{"compound": "C12H22Au2Cl6F4P2", "space_group": "C2/m", "method": "r²SCAN+rVV10", "elastic constant C46 [GPa]": -1.8}
{"compound": "Mg2Pd8Pt3", "space_group": "P-1", "method": "r²SCAN", "elastic constant C44 [GPa]": 60.3, "elastic constant C55 [GPa]": 51.2, "elastic constant C66 [GPa]": 62.6, "elastic constant C14 [GPa]": 9.7, "elastic constant C15 [GPa]": 21.8, "elastic constant C16 [GPa]": -10.5}
{"compound": "ScRuRhSb", "space_group": "F-43m", "method": "r²SCAN", "elastic constant C11 [GPa]": 227, "elastic constant C12 [GPa]": 156, "elastic constant C44 [GPa]": 86.8}
{"compound": "CaMg8Al4", "space_group": "I4/mmm", "method": "r²SCAN", "elastic constant C11 [GPa]": 93.0, "elastic constant C12 [GPa]": 21.6, "elastic constant C13 [GPa]": 31.0, "elastic constant C33 [GPa]": 83.4, "elastic constant C44 [GPa]": 25.9, "elastic constant C66 [GPa]": 31.3}
{"compound": "Magnéli phase Ti9O17", "method": "r²SCAN+U", "elastic constant C11 [GPa]": 317, "elastic constant C12 [GPa]": 143, "elastic constant C13 [GPa]": 153, "elastic constant C22 [GPa]": 363, "elastic constant C23 [GPa]": 123, "elastic constant C33 [GPa]": 344}
{"compound": "Sr3Ru2O9", "space_group": "P-1", "method": "r²SCAN", "elastic constant C44 [GPa]": 26.3, "elastic constant C55 [GPa]": 37.0, "elastic constant C66 [GPa]": 27.2, "elastic constant C14 [GPa]": -5.1, "elastic constant C15 [GPa]": 6.3, "elastic constant C16 [GPa]": -13.6}
{"compound": "Ba3YPtRuO9", "space_group": "C2/m", "method": "r²SCAN", "elastic constant C11 [GPa]": 195, "elastic constant C12 [GPa]": 74.3, "elastic constant C13 [GPa]": 82.1, "elastic constant C22 [GPa]": 198, "elastic constant C23 [GPa]": 81.5, "elastic constant C33 [GPa]": 205}
{"compound": "Sr4MnP4", "space_group": "P42/nmc", "method": "r²SCAN+rVV10", "elastic constant C11 [GPa]": 81.1, "elastic constant C12 [GPa]": 42.9, "elastic constant C13 [GPa]": 30.1, "elastic constant C33 [GPa]": 92.7, "elastic constant C44 [GPa]": 24.9, "elastic constant C66 [GPa]": 38.9}
{"compound": "BiCu7O12", "space_group": "Im-3", "method": "r²SCAN", "elastic constant C11 [GPa]": 338, "elastic constant C12 [GPa]": 138, "elastic constant C44 [GPa]": 89.6}
{"compound": "Na2PtBr6", "space_group": "R-3", "method": "r²SCAN+rVV10", "elastic constant C11 [GPa]": 36.0, "elastic constant C12 [GPa]": 13.6, "elastic constant C13 [GPa]": 10.0, "elastic constant C33 [GPa]": 21.4, "elastic constant C44 [GPa]": 9.2, "elastic constant C14 [GPa]": 0.6}
{"compound": "PtGeS", "space_group": "P213", "method": "r²SCAN", "elastic constant C11 [GPa]": 300, "elastic constant C12 [GPa]": 70.7, "elastic constant C44 [GPa]": 72.4}
{"compound": "MnZr(BO3)2", "space_group": "R-3", "method": "r²SCAN+U", "elastic constant C15 [GPa]": 6.7}